CaLa₂SnC (P4/mmm)
functional: r2SCAN
nearest neighbours (Ca–C): 2.53 Å
nearest neighbours (La–C): 2.60 Å
nearest neighbours (La–Sn): 3.63 Å

RbBeAs (C2/m)
functional: r2SCAN+rVV10
hole mass (along b): 0.15 m_e
hole mass (at 5° from c): 20 m_e

Ra₂YOsO₆ (Fm3̄m)
functional: HSE06
calculated least direct gap: 2.14 eV

C7H9ClN4O4S (P-1)
functional: r2SCAN+rVV10
volume: 10.1 Å³ per atom

BaMg₃Pt₂ (C2/m)
functional: r2SCAN
field gradient Vzz (Ba): -5.59 ×10²¹ V/m²
field gradient's asymmetry (Ba): 0.47
quadrupole coupling size (Ba): 31.9 MHz
highest NQR line (Ba): 16.5 MHz

MgAg₂Au (P4/mmm)
functional: r2SCAN
unscreened plasma energy of free electrons: 8.38 eV
least unscreened plasma energy over polarisations: 8.22 eV
plasmonic quality −ε1/ε2 at 633 nm: 2.3
sunlight absorbed by an opaque piece: 14 %
daylight through a 10 nm film: 39 %
width of hyperbolic range: 0.00 eV

Sr2Cu2Ga3 (C2/m)
functional: r2SCAN
permittivity at 633 nm (ε1): -5.8
permittivity at 633 nm (ε2): 13

AuSn₆Se₃S₂ (C2/m)
functional: r2SCAN+rVV10
interband ε2 (0.5 eV): 54
interband ε2 (0.75 eV): 47
interband ε2 (1 eV): 42
interband ε2 (1.25 eV): 32
interband ε2 (1.5 eV): 27
interband ε2 (2 eV): 23

Hf₅Sn₃O (P6₃/mcm)
functional: r2SCAN
calculated band gap: 0.00 eV

Co2Rh9Pt (P4/mmm)
functional: r2SCAN
volume: 13.6 Å³ per atom

Be5Te3Se2 (I-4m2)
functional: r2SCAN shifted to the HSE06 gap+SOC
refractive index at 589 nm (across c): 2.65
refractive index at 589 nm (along c): 2.66

C₁₈H₁₈N₄O₈S₂Zn (P1̄)
functional: r2SCAN+rVV10
quadrupole coupling size (S): 24.3 MHz
highest NQR line (S): 12.3 MHz

Pd₅Bi₆ (Immm)
functional: r2SCAN
plasma frequency: 5.29 eV
rms Fermi velocity: 7.73 ×10⁵ m/s
resistivity times mean free path: 14.5 ×10⁻¹⁶ Ω m²
lowest plasma frequency: 4.82 eV
highest plasma frequency: 5.60 eV
resistivity times mean free path along best axis: 13.7 ×10⁻¹⁶ Ω m²

Ag₂GeTeO₆ (P3̄1c)
functional: r2SCAN
elastic constant (C11): 211 GPa
elastic constant (C12): 129 GPa
elastic constant (C13): 71.1 GPa
elastic constant (C33): 148 GPa
elastic constant (C44): 1.4 GPa
elastic constant (C15): 1.1 GPa

Zr₂FeGe₂ (C2/m)
functional: r2SCAN
electrons per atom (filled shells, Zr 4d): 3.1
band centre from the Fermi level (filled shells, Zr 4d): -2.16 eV
electrons per atom (filled shells, Fe 3d): 6.8
band centre from the Fermi level (filled shells, Fe 3d): -2.45 eV
electrons per atom (filled shells, Ge 4s): 1.3
band centre from the Fermi level (filled shells, Ge 4s): -9.46 eV

La₂Pd₄CuSi₃ (P4̄m2)
functional: r2SCAN
quadrupole coupling size (Cu): 23.8 MHz
highest NQR line (Cu): 11.9 MHz